Computed values

Co atom migration along the coincidence-matched Rh(111)/TiN(111) heterointerface with Ti-terminated TiN, commensurate 16:13 interface supercell, rotated 13.9°, TiN strained -0.4%/-0.4% by PBEsol (remark: the same calculation in r2SCAN missed its lab check; an idealized interface) → substitutional cobalt energy relative to the most stable cobalt state there 0.00 eV, energy of substitutional Co paired with an Rh-site vacancy, relative to the lowest-energy Co state there 1.54 eV